Simulation summary

orthorhombic Hf$_{5}$Sb$_{2}$VZr (Amm2, #38); LDA (remark: doubtful: it includes the strain energy of another functional's geometry); ΔH$_{f}$: -0.4 eV atom⁻¹
La3Sb2S (P-3m1); r2SCAN; ΔH$_{f}$: -1.8 eV atom⁻¹
monoclinic BaSn$_{5}$Te$_{6}$ (C2/m, #12); r2SCAN; ΔH$_{f}$: -0.5 eV atom⁻¹
monoclinic In$_{2}$Pt$_{2}$Sr (P2$_{1}$/m, #11); optB88-vdW (remark: doubtful: it includes the strain energy of another functional's geometry); ΔH$_{f}$: -0.7 eV atom⁻¹
Mg4PdAl (I422); LDA (remark: doubtful: it includes the strain energy of another functional's geometry); ΔH$_{f}$: -0.3 eV atom⁻¹
tetragonal Ag$_{4}$BiMg$_{4}$Sb$_{3}$ (I4mm, #107); r2SCAN; ΔH$_{f}$: -0.2 eV atom⁻¹
Hf4Co2Ni2SiGe7 (Cm); HSE06; ΔH$_{f}$: -0.4 eV atom⁻¹
monoclinic InLaSe$_{3}$Zn (P2$_{1}$/m, #11); AM05 (remark: doubtful: it includes the strain energy of another functional's geometry); ΔH$_{f}$: -1.1 eV atom⁻¹
monoclinic CaNbO$_{8}$Ta$_{2}$ (Cm, #8); r2SCAN; ΔH$_{f}$: -3.1 eV atom⁻¹
CoNiRu2Cu3 (Imm2); PET-OMat-S (machine-learned potential); ΔH$_{f}$: 0.2 eV atom⁻¹
monoclinic BeO$_{6}$V$_{2}$ (C2, #5); r2SCAN+D3(BJ) (remark: doubtful: it includes the strain energy of another functional's geometry); ΔH$_{f}$: -2.5 eV atom⁻¹
Sr3CaO12 (C2); MACE-MPA-0 (machine-learned potential); ΔH$_{f}$: -1.6 eV atom⁻¹